r2SCAN meta-GGA gives orthorhombic BaScCuSe3 (Cmcm) (-3% uniaxial strain along [100]) a lattice constant a of 3.943 Å, a unit-cell edge length b of 14.10 Å, a cell parameter along the c axis of 10.28 Å, a calculated density of 5.609 g/cc, a mean distance to the closest neighbouring atom of 2.609 Å and a shortest bond length from Sc to its first coordination sphere of 2.730 Å.
DD-PBE0 gives orthorhombic Cl (chlorine) (Cmce) a theoretical lowest direct bandgap of 4.820 eV.
MACE-MPA-0 (machine-learned potential) predicts that orthorhombic In4GaAs3Bi2 (Imm2) (remark: without LO-TO splitting) has a highest phonon wavenumber at q = 0 (without LO–TO splitting) of 148 cm-1.
BEEF-vdW gives tetragonal Ir3PtCu2 (P4mm) a cell volume per atom of 14 Å^3/atom.